Computed values

Formula, Space group, Functional, Result
NbFeGe, Pnma, DFT (r2SCAN), average net Bader charge per Nb atom 1.00 e; average net Bader charge per Fe atom 0.07 e; average net Bader charge per Ge atom -1.07 e
Zn2TeSe, R3m, r2SCAN+rVV10, second-order elastic constant C11 101 GPa; second-order elastic constant C12 39.6 GPa; second-order elastic constant C13 34.4 GPa; second-order elastic constant C33 109 GPa; second-order elastic constant C44 23.5 GPa; second-order elastic constant C14 -9.5 GPa
C₆H₁₃N₃O₂S, P1̄, hybrid DFT (HSE06), calculated band gap 5.46 eV
La₄PSe₂S, P2/m, r2SCAN+rVV10, atomic volume 27.3 Å³ per atom